Computed values

CdMgTe2 (space group I-42d, no. 122) by DFT-PBEsol (remark: without LO-TO splitting) -> ω_max(Γ) 256 cm⁻¹
AlC2Cr4Pb (space group P-6m2, no. 187) by PET-OMat-S (machine-learned potential) (remark: without LO-TO splitting) -> ω_max(Γ) 621 cm⁻¹
NbMn2 (space group P63/mmc) by DFT-PBE -> density of states within about 0.4 eV of the Fermi energy 1.435 states/eV per atom
GeGa2Te4, sheet by DFT-PBE (remark: without LO-TO splitting) -> ω_max(Γ) 187 cm⁻¹
GeSi (space group P63/mmc, no. 194) by r2SCAN+rVV10 (remark: doubtful: it includes the strain energy of another functional's geometry) -> energy per atom referenced to the Cm structure 435.1 meV atom⁻¹
Ge3Pt4Si3 (space group Pm, no. 6) by SevenNet-0 (machine-learned potential) -> frequency of the lowest Γ-point optical mode (negative values denote imaginary frequencies) 31.09 cm⁻¹
KLaO6Ru2 (space group I-42m, no. 121), (001)-plane biaxial strain: +0.75% by LAK -> magnetic moment per atom 0.4 Bohr magnetons per atom
Al3As3PSb (space group Pm, no. 6) by PET-OMAD-S (machine-learned potential) -> frequency of the lowest Γ-point optical mode (negative values denote imaginary frequencies) 56.17 cm⁻¹
Ga2ScAlO6 (space group R3), R3 order with 100% unlike pairs by SevenNet-0 (machine-learned potential) -> V/N 10 Å3/atom
BaO6SrZr2 (space group Fm-3m, no. 225) by DFT (LDA) -> bulk modulus K 176 GPa
monoclinic Li2MnO3, uniaxial [100] strain of +1.5% by RPBE (remark: not the ground state) -> magnetic moment per atom 0.5 Bohr magnetons per atom
Al3As4Bi2Ga3 (space group Cm, no. 8) by PET-OMAD-S+D3(BJ) (machine-learned potential) -> G_VRH 28.95 GPa, Young's modulus E in the Hill approximation 74.84 GPa, Poisson's ratio (Voigt–Reuss–Hill average) 0.292, aggregate compressional wave velocity VP 4.172 km s⁻¹, transverse sound velocity vt of the polycrystalline aggregate 2.260 km s⁻¹, Debye temperature ΘD from the average sound velocity 258.2 K
Se4SnTi (space group P3m1, no. 156) by DFT (LDA) -> bulk modulus K 36 GPa
Pb2SSe (space group R-3m) by vdW-DF-cx -> G_VRH 30.44 GPa, Young's modulus E in the Hill approximation 76.97 GPa, second-order elastic constant C11 93.33 GPa, second-order elastic constant C12 27.30 GPa, second-order elastic constant C13 42.55 GPa
SnMoS2Se2 (space group P-6m2) by DFT-PBE (remark: doubtful: it includes the strain energy of another functional's geometry) -> formation energy per atom -0.3 eV per atom
CrGeO3 (space group R-3, no. 148) by LAK (remark: doubtful: it includes the strain energy of another functional's geometry) -> formation energy per atom -1.9 eV per atom